## MgWO4 [I41/a, #88]
r²SCAN results
remark: doubtful: the cell is unstable against strain in DFT
elastic constant C11: 159.2 GPa
elastic constant C12: 115.7 GPa
elastic constant C13: 82.14 GPa
elastic constant C33: 121.0 GPa
elastic constant C44: 5.21 GPa

## MnCu2Ga [Fm-3m]
SevenNet-0 (machine-learned potential) results
elastic constant C11: 90.35 GPa
elastic constant C12: 97.51 GPa
elastic constant C44: 30.03 GPa

## PtNi2CuAl2 [P4mm, #99]
MACE-MPA-0 (machine-learned potential) results
elastic constant C11: 162.6 GPa
elastic constant C12: 164.1 GPa
elastic constant C13: 162.3 GPa
elastic constant C33: 224.4 GPa
elastic constant C44: 106.3 GPa

## Ba2UMnO6 [Fm-3m, #225]
GGA-PBEsol results
remark: doubtful: the cell is unstable against strain in DFT
elastic constant C11: -128.8 GPa
elastic constant C12: 204.5 GPa
elastic constant C44: 55.95 GPa

## PtCuAl [P-3m1, #164]
MACE-MPA-0 (machine-learned potential) results
elastic constant C11: 223.9 GPa
elastic constant C12: 128.8 GPa
elastic constant C13: 90.10 GPa
elastic constant C33: 249.1 GPa
elastic constant C44: 16.71 GPa

## bcc Hf
SevenNet-0 (machine-learned potential) results
elastic constant C11: 82.46 GPa
elastic constant C12: 90.91 GPa
elastic constant C44: -0.07 GPa

## Y5NiAu4 [P4/mmm]
SevenNet-l3i5 (machine-learned potential) results
elastic constant C11: 105.3 GPa
elastic constant C12: 69.93 GPa
elastic constant C13: 71.47 GPa
elastic constant C33: 108.9 GPa
elastic constant C44: -53.06 GPa

## K2Sr2Ge2O7 [P-3, #147]
MACE-MPA-0 (machine-learned potential) results
remark: doubtful: the cell is unstable against strain in DFT
elastic constant C11: -31.77 GPa
elastic constant C12: 90.64 GPa
elastic constant C13: -7.09 GPa
elastic constant C33: 35.31 GPa
elastic constant C44: -135.0 GPa

## AgO [P42/mmc, #131]
SevenNet-0 (machine-learned potential) results
elastic constant C11: 90.46 GPa
elastic constant C12: 93.73 GPa
elastic constant C13: 94.53 GPa
elastic constant C33: 206.6 GPa
elastic constant C44: 10.41 GPa

## KCuH2 [I-42d, #122]
MACE-MPA-0 (machine-learned potential) results
elastic constant C11: 83.32 GPa
elastic constant C12: 5.96 GPa
elastic constant C13: 32.25 GPa
elastic constant C33: 52.94 GPa
elastic constant C44: -50.94 GPa

## Ag4SnSb [P4/mmm, #123]
PET-OMAD-S (machine-learned potential) results
elastic constant C11: 76.08 GPa
elastic constant C12: 86.55 GPa
elastic constant C13: 73.33 GPa
elastic constant C33: 141.1 GPa
elastic constant C44: 24.47 GPa

## ZrAu2Ga [Fm-3m]
PBEsol+SOC results
elastic constant C11: 145.6 GPa
elastic constant C12: 148.3 GPa
elastic constant C44: 28.06 GPa

## Mg4Pd5Cu [P4/mmm, #123]
GGA-PBEsol results
remark: doubtful: the cell is unstable against strain in DFT
elastic constant C11: 113.9 GPa
elastic constant C12: 135.5 GPa
elastic constant C13: 92.37 GPa
elastic constant C33: 179.6 GPa
elastic constant C44: 68.60 GPa

## KAuCl2 [P63/mmc, #194]
PET-OMAD-S (machine-learned potential) results
elastic constant C11: 11.39 GPa
elastic constant C12: 9.66 GPa
elastic constant C13: 10.94 GPa
elastic constant C33: 21.06 GPa
elastic constant C44: -1.65 GPa

## Zr2MoGe2 [P4/mbm]
r²SCAN results
remark: doubtful
elastic constant C11: 202.4 GPa
elastic constant C12: 206.5 GPa

## Cs4OBr2 [I4/mmm, #139]
MACE-MPA-0 (machine-learned potential) results
elastic constant C11: 27.67 GPa
elastic constant C12: 3.75 GPa
elastic constant C13: 3.97 GPa
elastic constant C33: 16.67 GPa
elastic constant C44: -0.17 GPa
highest zone-centre vibration of the computed cell: 189.2 cm⁻¹

## Rb2KNb3O9 [P3m1]
HSE results
elastic constant C11: 201.3 GPa
elastic constant C12: 64.71 GPa
elastic constant C13: 32.07 GPa
elastic constant C33: 201.7 GPa
elastic constant C44: 21.11 GPa

## Ga3Al2SbN3As3 [P31m, #157]
GGA-PBEsol results
remark: doubtful: the cell is unstable against strain in DFT
elastic constant C11: 90.54 GPa
elastic constant C12: 21.60 GPa
elastic constant C13: 76.31 GPa
elastic constant C33: 157.7 GPa
elastic constant C44: -13.78 GPa

## Cs3GaF6 [R-3, #148]
PET-MAD-S 1.6 (machine-learned potential) results
elastic constant C11: 45.56 GPa
elastic constant C12: 34.32 GPa
elastic constant C13: 29.71 GPa
elastic constant C33: 47.82 GPa
elastic constant C44: 10.23 GPa

## Hf7Ta [Im-3m, #229]
GGA-PBEsol results
remark: doubtful: the cell is unstable against strain in DFT
elastic constant C11: 107.4 GPa
elastic constant C12: 120.3 GPa
elastic constant C44: 53.71 GPa